Formula  Symmetry  System  Theory  Remark  Formation energy [eV]
MoW₃S₂Se₆  P-6m2  Va_Se[0] center (site 2 of 3), 36-site supercell, all Δμ = 0 relative to the elemental phases  r2SCAN+rVV10  -  3.2
Co₄Ti₃Mg  R-3m  Va_Ti[0] center (8-fold site), 32-site supercell, all Δμ = 0 relative to the elemental phases  r2SCAN  doubtful: it includes the strain energy of another functional's geometry  3.9
Zn₃HgSeTe₃  Amm2  Va_Te[0] center (next to 1 Hg and 3 Zn), 32-site supercell, all Δμ = 0 relative to the elemental phases  PBEsol  -  1.6
Ga₂Ag₂Se₃Po  C2  Va_Se[0] center (site 1 of 2), 32-site supercell, all Δμ = 0 relative to the elemental phases  PBEsol  -  1.6
aluminium sulphide  C2/m  Va_S[0] center (site 2 of 3), Al-rich limit, 60-atom supercell  r2SCAN  -  2.0
Ti₂Ta₃C₅  R-3m  Va_C[0] center (next to 3 Ta and 3 Ti), 40-site supercell, all Δμ = 0 relative to the elemental phases  HSE06  doubtful: it includes the strain energy of another functional's geometry  0.9
PtCoW₂  I4/mmm  W_Pt[0] center, 36-site supercell, all Δμ = 0 relative to the elemental phases  MACE-MPA-0 (machine-learned potential)  -  1.4
Au₂Sr₂Sb  C2/m  Sb_Au[0] center, 30-site supercell, all Δμ = 0 relative to the elemental phases  PBEsol  doubtful: it relaxed to a cell whose proportions differ from the given one's by over 8%  0.0
ZrRh2Cu  Fm-3m  neutral Cu vacancy, 32-atom cell, from the pure elements  r2SCAN  -  1.5
AlZn₃Pt₄La₂  P-4m2  Zn_La[0] center, 30-site supercell, all Δμ = 0 relative to the elemental phases  PBEsol  -  3.0
GaLaSe₂  C2  Va_Ga[0] center, 32-site supercell, all Δμ = 0 relative to the elemental phases  r2SCAN  -  0.6
Ge₂Si₅C₅  P3m1  Va_Ge[0] center (3-fold site), 48-site supercell, all Δμ = 0 relative to the elemental phases  optPBE-vdW  doubtful: it includes the strain energy of another functional's geometry  5.0
NiPt₂Co  Pmm2  Va_Co[0] center, 32-site supercell, all Δμ = 0 relative to the elemental phases  r2SCAN  -  1.4
Ru₃Ge₇  Im-3m  Va_Ge[0] center (7-fold site), Ge-rich limit, 40-atom supercell  r2SCAN  -  2.0
Sn₂Tl₂S₃  C2/c  Va_Sn[0] center, 28-site supercell, all Δμ = 0 relative to the elemental phases  LDA  doubtful: it includes the strain energy of another functional's geometry  1.5
AlGa₄CuO₈  F-43m  Va_O[0] center (next to 1 Cu and 3 Ga), 28-site supercell, all Δμ = 0 relative to the elemental phases  HSE06  doubtful: it includes the strain energy of another functional's geometry  3.8
In₂TeSe  R-3m  Va_In[0] center, 28-site supercell, all Δμ = 0 relative to the elemental phases  SCAN+rVV10  doubtful: it includes the strain energy of another functional's geometry  0.2
Pd3Zn2O8  C2/m  neutral Pd interstitial, 26-atom cell, from the pure elements  mBEEF  doubtful: it includes the strain energy of another functional's geometry  2.9
GeSi₁₃  R3  Cuᵢ[0] center, Si-rich limit, 28-atom supercell  r2SCAN  -  1.7
In₆P₂As₃Sb  P2/m  Va_As[0] center (site 1 of 2), 24-site supercell, all Δμ = 0 relative to the elemental phases  PET-OMAD-S (machine-learned potential)  -  0.7
Zn₃Au₄Sc  P4/mmm  Va_Au[0] center, 32-site supercell, all Δμ = 0 relative to the elemental phases  HSE06  doubtful: it includes the strain energy of another functional's geometry  0.8
Pd₃MgSr₂Ge₄  P-4m2  Mg_Ge[0] center (site 1 of 3), 30-site supercell, all Δμ = 0 relative to the elemental phases  HSE06  doubtful: it includes the strain energy of another functional's geometry  -0.3
Zn₂Pt₂La  P4/mmm  Znᵢ[0] center, 30-site supercell, all Δμ = 0 relative to the elemental phases  MACE-MPA-0 (machine-learned potential)  -  0.7
Cu₃Ag₂  P4₂/m  Ag_Cu[0] center (next to 6 Ag and 6 Cu), Ag-rich limit, 30-atom supercell  PBEsol  -  0.2
HfSn2Pt2S10  P3m1  neutral S-on-Pt antisite (site 2 of 2), 45-atom cell, from the pure elements  HSE06  doubtful: it includes the strain energy of another functional's geometry  3.9
Ti4MnCu  P4/mmm  neutral Ti-on-Cu antisite, 24-atom cell, from the pure elements  r2SCAN  doubtful: the cells may be in different spin or electronic states, so their differences needn't come from the stated change  0.7
Be₂SeTe  P-4m2  Beᵢ[0] center, 32-site supercell, all Δμ = 0 relative to the elemental phases  HSE06  doubtful: it includes the strain energy of another functional's geometry  4.5
La₈P₄S₃  C2/m  Va_S[0] center (site 1 of 2), 30-site supercell, all Δμ = 0 relative to the elemental phases  PBEsol  -  4.9
AlCo₃Si₅  P-1  Si_Co[0] center (next to 1 Al and 7 Si), 36-site supercell, all Δμ = 0 relative to the elemental phases  PBEsol  -  1.4
Ag₃Sc₃Mg₂  P-1  Ag_Sc[0] center (next to 6 Ag, 4 Mg and 4 Sc), 32-site supercell, all Δμ = 0 relative to the elemental phases  WC  doubtful: it includes the strain energy of another functional's geometry  0.3
InYb  Pm-3m  Xeᵢ[0] center, 32-site supercell, all Δμ = 0 relative to the elemental phases  HSE06  doubtful: it includes the strain energy of another functional's geometry  7.3
Mo2ZnO4  P-1  neutral Zn vacancy, 42-atom cell, from the pure elements  BEEF-vdW  doubtful: it includes the strain energy of another functional's geometry  0.1